- wurtzite gallium nitride, (O_{N} + V_{N}) complex, charge +1, spin 1/2, about Cs symmetry, nucleus: N with 4 Ga at 1.93 to 1.97 Å, 3.61 Å from the atom with the most spin, mean of 2 alike: DFT-HSE06 isotropic ¹⁴N hfcc 13.0 MHz, ¹⁴N anisotropic hyperfine constant b (A∥ = a + 2b) 1.10 MHz, ¹⁴N quadrupole coupling constant e²qQ/h -0.45 MHz, ηQ 0.42, ∫(ρ↑ − ρ↓) dV over the atom's Voronoi cell 0.025 electrons, Ns↑ − Ns↓ in the atom's PAW sphere 0.004 electrons
- c-boron nitride, (O_{N} + S_{N}) complex, charge +1, spin 1/2, about Cs symmetry, nucleus: N with 4 B at 1.53 to 1.58 Å, 4.0 Å from the atom with the most spin: r²SCAN on HSE06 geometries (remark: this charge is never the stable one; in a test radical the isotropic part was over 25% off the all-electron value) isotropic ¹⁴N hfcc 12.1 MHz, ¹⁴N anisotropic hyperfine constant b (A∥ = a + 2b) 0.57 MHz
- wurtzite AlN [P63mc], Ag on Al's site, charge 0, spin 1, about C1 symmetry, nucleus: N with 3 Al at 1.88 Å and 1 Ag at 2.17 Å, 3.42 Å from the atom with the most spin: PBEsol on HSE06 geometries isotropic ¹⁴N hfcc 7.75 MHz, ¹⁴N anisotropic hyperfine constant b (A∥ = a + 2b) 8.17 MHz, ¹⁴N quadrupole coupling constant e²qQ/h 3.22 MHz, ∫(ρ↑ − ρ↓) dV over the atom's Voronoi cell 0.360 electrons
- hafnium silicate [I4_1/amd, #141], (B_{Si} + N_{O}) complex, charge -1, spin 1/2, about Cs symmetry, nucleus: N with 1 B at 1.55 Å and 2 Hf at 2.18 to 2.24 Å, part of the defect and with the most spin: r²SCAN on HSE06 geometries (remark: in a test radical the isotropic part was over 25% off the all-electron value) isotropic ¹⁴N hfcc 49.7 MHz, ¹⁴N anisotropic hyperfine constant b (A∥ = a + 2b) 38.8 MHz
- disilicon dinitride oxide [Cmc2_1, #36], (N_{O} + N_{O}) complex, charge -1, spin 1/2, about Cs symmetry, nucleus: N with 3 Si at 1.72 to 1.73 Å, 2.76 Å from the atom with the most spin, mean of 2 alike: DFT-HSE06 (remark: this charge is never the stable one) isotropic ¹⁴N hfcc 1.58 MHz, ¹⁴N anisotropic hyperfine constant b (A∥ = a + 2b) 1.70 MHz, ¹⁴N quadrupole coupling constant e²qQ/h -2.06 MHz, ηQ 0.08, ∫(ρ↑ − ρ↓) dV over the atom's Voronoi cell 0.026 electrons, Ns↑ − Ns↓ in the atom's PAW sphere 0.001 electrons
- zinc-blende GaAs [F-43m], Ga on As's site next to N on As's site, charge +1, spin 1/2, about C1 symmetry, nucleus: N with 4 Ga at 2.03 to 2.07 Å, part of the defect, 3.99 Å from the atom with the most spin: DFT-HSE06 isotropic ¹⁴N hfcc -0.58 MHz, ¹⁴N anisotropic hyperfine constant b (A∥ = a + 2b) 0.30 MHz, ¹⁴N quadrupole coupling constant e²qQ/h -0.23 MHz, ηQ 0.30, ∫(ρ↑ − ρ↓) dV over the atom's Voronoi cell 0.002 electrons, atomic p spin population ρp (PAW sphere) 0.001 electrons
- β-Si3N4 [P63/m], Sc on Si's site, charge 0, spin 1/2, about Cs symmetry, nucleus: N with 3 Si at 1.71 to 1.74 Å, 2.74 Å from the atom with the most spin, mean of 2 alike: PBEsol on HSE06 geometries isotropic ¹⁴N hfcc 0.04 MHz, ¹⁴N anisotropic hyperfine constant b (A∥ = a + 2b) 1.50 MHz, ¹⁴N quadrupole coupling constant e²qQ/h -2.06 MHz, ∫(ρ↑ − ρ↓) dV over the atom's Voronoi cell 0.025 electrons
- α-quartz germanium dioxide [P3_121, #152], (N_{O} + H_{i}) complex, charge +1, spin 1/2, about C1 symmetry, nucleus: N with 1 H at 1.04 Å and 2 Ge at 1.91 to 1.92 Å, part of the defect and with the most spin: PBEsol on HSE06 geometries isotropic ¹⁴N hfcc 25.4 MHz, ¹⁴N anisotropic hyperfine constant b (A∥ = a + 2b) 36.7 MHz, ¹⁴N quadrupole coupling constant e²qQ/h 2.39 MHz, ∫(ρ↑ − ρ↓) dV over the atom's Voronoi cell 0.728 electrons